Computed values

NaBa2Ta3O9 (P-3m1), N substituting for O (NO) (4-fold site), 1 in 18 by SevenNet-l3i5 (machine-learned potential) → substitution energy 2.46 eV
In2S2Se (R-3m) by MACE-MPA-0+D3(BJ) (machine-learned potential) → lowest optical phonon at the zone centre (negative if imaginary) 15.63 cm⁻¹